1. intermetallic FrZnBi in #187: optPBE-vdW electronic density of states near the Fermi level (within about 0.2 eV) 0.074 states/eV per atom
2. As1 P5 in #8, freestanding sheet, 1 layer thick: sX-LDA (remark: doubtful) E_vac − E_VBM 5.43 eV
3. Zr2Ir2SiGe in Pmn21: HSE theoretical band gap 0.00 eV
4. Ti2AlN in P63/mmc, Ag substituting for Al, 25% Ag: r²SCAN+SOC electronic density of states near the Fermi level (within about 0.4 eV) 0.444 states/eV per atom